Q: What does GFN1-xTB (tight binding) give for wurtzite SiGe [P63mc] (biaxial ε∥ = +1.2%, (11-20) plane)?
A: The lowest ω_opt(Γ) (< 0 if imaginary) is 64.70 cm⁻¹.

Task: estimate the r2SCAN meta-GGA result for Zn3InAlO6 [R3m].
Answer: lowest ω_opt(Γ) (< 0 if imaginary) 54.95 cm⁻¹

Q: What does DFT (PBE) give for γ-MoC [P-6m2]?
A: The lowest ω_opt(Γ) (< 0 if imaginary) is 517.8 cm⁻¹.

Task: estimate the PET-OMAD-S+D3(BJ) (machine-learned potential) result for SrHgPBr [Pmm2] (+2% [001] uniaxial strain).
Answer: lowest ω_opt(Γ) (< 0 if imaginary) 53.82 cm⁻¹